Cd$_{2}$Si$_{2}$PSbAs$_{2}$ (C2), uniaxial [010] strain of -1% / PET-MAD-S 1.6 (machine-learned potential) (remark: without LO-TO splitting) / highest phonon wavenumber at q = 0 (without LO–TO splitting) 441 cm^-1
MnNbAl (P6$_{3}$/mmc) / HSE / computed bandgap 0.00 eV
Na$_{2}$PdH$_{6}$ (Fm-3m) / GGA-PBEsol / elastic constant C$_{44}$ 16.94 GPa / Poisson's ratio (Voigt–Reuss–Hill average) 0.226 / speed of sound (longitudinal, polycrystalline) 4.021 km/s / polycrystalline transverse sound velocity 2.393 km/s / Debye temperature derived from elastic moduli 359.4 K
InGa$_{2}$P$_{3}$ (Pmm2), in the InGa$_{2}$As$_{3}$ lattice / HSE / computed smallest valence-to-conduction band gap at the same k-point 1.245 eV
AgCu$_{2}$SbTe$_{4}$ (I-42m), +0.75% isotropic strain within the (110) plane / GGA-PBEsol / near-Fermi-level density of states (DOS, window half-width ≈ 0.2 eV) 0.292 states/eV per atom / E$_{strain}$ 0.845 meV/atom / average in-plane stress (σ$_{xx}$ + σ$_{yy}$)/2 (tensile > 0) 0.610 GPa
InAlPSb (P3m1) / BLYP / formation energy from the elements -0.38 eV atom⁻¹
cesium bromodichloride (R-3m) / PBE0 / computed smallest valence-to-conduction band gap at the same k-point 4.823 eV
B2 YZn (Pm-3m) / AM05 / near-Fermi-level density of states (DOS, window half-width ≈ 0.2 eV) 1.135 states/eV per atom / mean magnitude of the group velocity on the Fermi surface 2.935 10⁵ m/s
Ga$_{4}$P$_{2}$AsSb (P-4m2) / r²SCAN / frequency of the lowest Γ-point optical mode (negative values denote imaginary frequencies) 60.85 cm^-1 / mean phonon thermal conductivity κ$_{ph}$ at a temperature of 300 K 27.55 W/(m·K) / in-plane (⊥ c) lattice thermal conductivity at 300 K 30.30 W/(m·K) / lattice thermal conductivity κ$_{L}$ along c at 300 K 22.04 W/(m·K) / lattice thermal conductivity (κ$_{xx}$ + κ$_{yy}$ + κ$_{zz}$)/3 at 300 K with one isotope per element 28.27 W/(m·K)
La$_{2}$PtGa (Amm2) / GGA-PBEsol (remark: doubtful) / λ$_{e}$-ph 1.603 / electron mean free path λ (300 K) 0.913 nm
IrPt (Pm-3m) / HSE12 / V/N 14.8 Å3/atom
L12 trinickel silicide / PBEsol+DMFT / largest persistent d-electron local moment in the paramagnet 0.074 μB / largest instantaneous d-electron local moment 1.002 μB / quasiparticle mass renormalization 1.480